Calculations on an O atom (bonded to 2 In and 1 Zn at 1.92 to 2.05 Å) in amorphous InGaZnO4 of low density (5.24 g/cm³) (defect-free, quenched sample 1) with r2SCAN with semicore states (remark: such values missed their lab check; a learned potential made the glass; the sign means little, as η is near 1) yield a ¹⁷O quadrupole coupling C_Q (eQV_zz/h) of -5.25 MHz.